[rev-vdW-DF2] Rh(100) with adsorbed RhCl3 (remark: this method missed its lab check on binding energies; a pose with a barely broken bond is lower; some starts fell apart, so it may be short-lived): Gibbs free energy change on adsorption (harmonic) at 200 °C and 10 Pa = -3.69 eV, Gibbs free energy change on adsorption (harmonic) at 300 °C and 10 Pa = -3.39 eV, Gibbs free energy change on adsorption (harmonic) at 400 °C and 10 Pa = -3.10 eV
[HSE06 (relaxed in HSE06)] F dopant at the O site of amorphous Ga-Zn-O with cation ratio Ga:Zn = 1:2, mean across sites (remark: a learned potential made the glass; not checked against measurements; a lower hop is often missed; one hop doesn't show how mobile it is; the sites that gave a value needn't be typical): minimum F jump barrier, charge state +1 = 1.74 eV
[RPBE] three-coordinated Ge defect (2 × Ge, 1 × O neighbors) near the interface of Ge(001) with HfO2, 0.4 Å into the Ge from interface 2, the lower (001) face of Ge against HfO2, total charge 0, reaction: among the atoms of Ge-H + HF, a step that breaks Ge-H, O-Hf, Hf-O, O-H and Hf-F and forms Ge-F, Hf-O and H-H (remark: one path at one site in one model; a more direct path may be much lower; an end point may not be fully relaxed; may include a change elsewhere in the stack; more than one step, with one saddle converged; not checked against measurements): relative energy of the transition structure (zero: neutral passivated defect alone + gaseous HF) = 0.78 eV
[DD-r2SCAN] bixbyite indium oxide (Ia-3), (Sn(In) + C(O)) complex, lowest-energy configuration for each charge state (remark: not checked against measurements): V_rel (q = 0) = 3.3 Å^3